First-principles data

Formula, Space group, Method, Calculated Eg [eV]
HfZrS6, Pm, hybrid DFT (HSE06), 1.90
CdHgZnS3, P3m1, DFT-PBE, 0.46